DFT results

Al$_4$GaInN$_6$ (space group Cm) was studied in PET-MAD-S 1.6 (machine-learned potential), where its polycrystalline shear modulus in the Voigt-Reuss-Hill approximation equals 109.8 GPa, its Young's modulus (Voigt–Reuss–Hill average) equals 276.0 GPa, its VRH Poisson's ratio equals 0.257, its Vickers hardness H$_V$ from an empirical formula equals 16.57 GPa, its longitudinal wave velocity of the polycrystalline aggregate equals 8.561 km s⁻¹ and its polycrystalline transverse sound velocity equals 4.894 km s⁻¹.
Ge$_6$Nb$_2$W (space group C222) was studied in PET-MAD-S 1.6 (machine-learned potential), where its polycrystalline shear modulus in the Voigt-Reuss-Hill approximation equals 114.6 GPa and its Young's modulus (Voigt–Reuss–Hill average) equals 272.3 GPa.